compound; symmetry; theory; result
InCuAgSc; F-43m; PBEsol; "elastic stiffness coefficient c44 66.53 GPa; intraband plasma frequency ωp (isotropic average) 4.777 eV; direction-averaged ρλ 13.86 10⁻¹⁶ Ω m²; Poisson's ratio νH in the Hill approximation 0.345"
Rh3P3I5F; P31m; PET-MAD-S 1.6+D3(BJ) (machine-learned potential); "elastic stiffness coefficient c44 6.69 GPa; Poisson's ratio νH in the Hill approximation 0.319"
AlInBP3; P3m1; PBEsol; "elastic stiffness coefficient c44 38.38 GPa; Poisson's ratio νH in the Hill approximation 0.284; calculated Vickers hardness (empirical relation) 6.631 GPa; longitudinal wave velocity of the polycrystalline aggregate 6.370 km s⁻¹; transverse elastic wave velocity in the polycrystal 3.496 km s⁻¹; Debye temperature (elastic) 435.5 K"
TaTiN; P31m; MACE-MPA-0 (machine-learned potential); "elastic stiffness coefficient c44 88.61 GPa; Poisson's ratio νH in the Hill approximation 0.317; longitudinal wave velocity of the polycrystalline aggregate 6.070 km s⁻¹; transverse elastic wave velocity in the polycrystal 3.143 km s⁻¹; Debye temperature (elastic) 446.9 K"